Calculated properties

Compound  System  Functional  Remark  Result
amorphous In-Zn oxide (In:Zn = 1:3)  Zn atom (neighbours O at 2.00, 2.02, 2.12 and 2.39 Å; H at 1.62 Å; nearest metal Zn at 2.81 Å; 1.62 Å from the defect) at an O vacancy holding two H (charge 0; as two H on metals; the missing O was bonded to 1 In and 3 Zn; nearest metals Zn at 2.1 Å, Zn at 2.1 Å, Zn at 2.3 Å, In at 2.3 Å and Zn at 3.2 Å)  LAK on r2SCAN geometries  such values missed their lab check; a learned potential made the glass  ⁶⁷Zn C_Q -17.2 MHz; EFG asymmetry parameter η 0.53
amorphous In-Ga-Zn oxide (In:Ga:Zn = 1:1:2)  Zn atom (bonded to 4 O; 3.92 Å from the defect) at an O vacancy (charge 0; the missing O was bonded to 2 In and 2 Zn; nearest metals Zn at 1.7 Å, In at 1.8 Å, In at 2.5 Å, Zn at 2.6 Å and Zn at 3.5 Å)  LAK on r2SCAN geometries  such values missed their lab check; a learned potential made the glass  ⁶⁷Zn C_Q 20.5 MHz
InGaZnO$_4$ in the amorphous phase  Zn atom (bonded to 4 O; 2.04 Å from the defect) at an O vacancy holding one H (charge -1; as H on metal; the missing O was bonded to 2 Ga and 2 Zn; nearest metals Zn at 2.0 Å, Ga at 2.0 Å, Zn at 2.0 Å, Ga at 2.4 Å and Zn at 3.3 Å)  r²SCAN  such values missed their lab check; a learned potential made the glass; metals trap two of the electrons, and in HSE06 such forms are almost never as stable as charge +1  ⁶⁷Zn C_Q 29.4 MHz; EFG asymmetry parameter η 0.81
amorphous InGaZnO_x (In/Ga/Zn molar ratio 1/1/4)  Zn atom (bonded to 4 O; 3.70 Å from the defect) at interstitial H (charge -1; as a hydroxyl; nearest metals Zn at 2.3 Å, In at 2.6 Å, Ga at 2.7 Å, In at 2.8 Å and Ga at 2.8 Å)  HSE06 on r2SCAN geometries  such values missed their lab check; a learned potential made the glass; it may ionize in a larger cell; metals trap two of the electrons, and in HSE06 such forms are almost never as stable as charge +1  ⁶⁷Zn C_Q 20.3 MHz
amorphous In-Ga-Zn oxide (In:Ga:Zn = 1:3:6)  Zn atom (bonded to 5 O; 3.50 Å from the defect) at interstitial H (charge +1; as a hydroxyl; nearest metals Ga at 2.4 Å, Zn at 2.4 Å, Ga at 2.6 Å, In at 2.9 Å and Ga at 3.1 Å)  HSE06 on r2SCAN geometries  such values missed their lab check; a learned potential made the glass  ⁶⁷Zn C_Q -27.6 MHz
amorphous In-Zn oxide (In:Zn = 1:2)  Zn atom (bonded to 4 O at 1.95 to 2.13 Å), defect-free, quenched sample 1  LAK on r2SCAN geometries  such values missed their lab check; a learned potential made the glass  ⁶⁷Zn C_Q 23.2 MHz
amorphous InGaZnO_x (In/Ga/Zn molar ratio 2/1/2)  Zn atom (bonded to 4 O; 3.08 Å from the defect) at an O vacancy (charge 0; the missing O was bonded to 1 In and 3 Zn; nearest metals Zn at 1.5 Å, Zn at 1.6 Å, In at 2.0 Å, Zn at 3.1 Å and Ga at 3.6 Å)  LAK on r2SCAN geometries  such values missed their lab check; a learned potential made the glass  ⁶⁷Zn C_Q 30.1 MHz
amorphous Ga-Zn oxide (Ga:Zn = 5:1)  Zn atom (bonded to 4 O; 3.56 Å from the defect) at an O vacancy (charge 0; the missing O was bonded to 3 Ga; nearest metals Ga at 1.5 Å, Ga at 1.9 Å, Ga at 2.5 Å, Ga at 3.1 Å and Ga at 3.5 Å)  r²SCAN  such values missed their lab check; a learned potential made the glass; the sign means little, as η is near 1  ⁶⁷Zn C_Q -24.1 MHz; EFG asymmetry parameter η 0.95
amorphous oxide of In and Zn in the atomic ratio 1:1  Zn atom (bonded to 4 O and 1 H; to 4 O without the defect; 1.84 Å from the defect) at interstitial H (charge -1; as H on metal; nearest metals Zn at 1.7 Å, Zn at 1.8 Å, In at 2.2 Å, Zn at 3.3 Å and Zn at 3.3 Å)  r²SCAN  such values missed their lab check; a learned potential made the glass; usually not the lowest form at this charge; includes a lasting rearrangement of the glass; the sign means little, as η is near 1  ⁶⁷Zn C_Q 26.4 MHz; EFG asymmetry parameter η 0.90
amorphous InGaZnO_x (In/Ga/Zn molar ratio 1/4/1)  Zn atom (bonded to 4 O; to 5 O without the defect; 3.82 Å from the defect) at an O vacancy holding one H (charge -1; as H on metal; the missing O was bonded to 3 Ga; nearest metals Ga at 1.8 Å, Ga at 2.2 Å, Ga at 2.4 Å, Ga at 2.8 Å and Zn at 3.2 Å)  LAK on r2SCAN geometries  such values missed their lab check; a learned potential made the glass; it may ionize in a larger cell; metals trap two of the electrons, and in HSE06 such forms are almost never as stable as charge +1  ⁶⁷Zn C_Q -9.5 MHz
amorphous InGaZnO_x (In/Ga/Zn molar ratio 4/1/1)  Zn atom (bonded to 4 O; 3.06 Å from the defect) at interstitial H (charge -1; as a hydroxyl; nearest metals In at 2.4 Å, Zn at 2.6 Å, In at 2.8 Å, In at 2.8 Å and In at 3.1 Å)  HSE06 on r2SCAN geometries  such values missed their lab check; a learned potential made the glass; metals trap two of the electrons, and in HSE06 such forms are almost never as stable as charge +1; includes a lasting rearrangement of the glass  ⁶⁷Zn C_Q 46.5 MHz
amorphous InGaZnO_x (In/Ga/Zn molar ratio 4/2/3)  Zn atom (bonded to 4 O; 3.95 Å from the defect) at an O vacancy holding two H (charge +2; as one H on metal and a hydroxyl; the missing O was bonded to 2 In and 2 Ga; nearest metals Ga at 1.8 Å, Ga at 2.2 Å, In at 2.4 Å, In at 2.5 Å and Zn at 3.5 Å)  r²SCAN  such values missed their lab check; a learned potential made the glass  ⁶⁷Zn C_Q 19.4 MHz; EFG asymmetry parameter η 0.50